Calculated properties

H_i in low-density a-InGaZnO4 (ρ = 5.24 g/cm³), 168-atom model no. 6, EF = E_CBM, chemical potential from ½H2 by r2SCAN (remark: a learned potential made the glass; not checked against measurements; includes a lasting rearrangement of the glass) -> formation energy at the most stable site (charge -1, as a hydroxyl beside two trapped electrons) 0.05 eV
metathesis reaction MoO2I2 + Al(CH3)3 → MoO2(CH3)I + Al(CH3)2I in the gas phase by transition-state theory with Eckart tunneling on r2SCAN-D4//ωB97X-D3(BJ) (remark: not checked against measurements; overstated, as the saddle lies below the reactants) -> log10 of the rate constant in cm³ molecule⁻¹ s⁻¹ (100 °C, high-pressure limit) -10.1, log10 of the rate constant in cm³ molecule⁻¹ s⁻¹ (200 °C, high-pressure limit) -11.2, log10 of the rate constant in cm³ molecule⁻¹ s⁻¹ (300 °C, high-pressure limit) -11.9, log10 of the rate constant in cm³ molecule⁻¹ s⁻¹ (400 °C, high-pressure limit) -12.4
amorphous mixed oxide of indium, gallium and zinc in the atomic proportions 3:1:2, Zn atom (neighbours O at 1.86, 1.95, 1.98 and 2.19 Å; nearest metal Zn at 2.85 Å), non-defective cell, melt-quench realization 7 by HSE06 ΔSCF on r2SCAN geometries (remark: not checked against measurements; a learned potential made the glass) -> core-level Zn 2p binding-energy shift (relative to its element's mean in the defect-free film) -0.13 eV
elemental silicon, Er(Si), 1×10²⁰ cm⁻³ defects in the -1 charge state, Er displaced from the lattice site on relaxation, without phonon–carrier scattering by r2SCAN + T-matrix and Boltzmann transport (remark: this method missed its lab check on dopants that give free carriers; rough, as an atom is too loosely held to be harmonic) -> mean phonon-defect scattering rate (1 THz) 980 ns⁻¹, mean phonon-defect scattering rate (1.5 THz) 14 ns⁻¹, mean phonon-defect scattering rate (2 THz) 270 ns⁻¹, mean phonon-defect scattering rate (3 THz) 100 ns⁻¹, mean phonon-defect scattering rate (4 THz) 200 ns⁻¹, mean phonon-defect scattering rate (6 THz) 170 ns⁻¹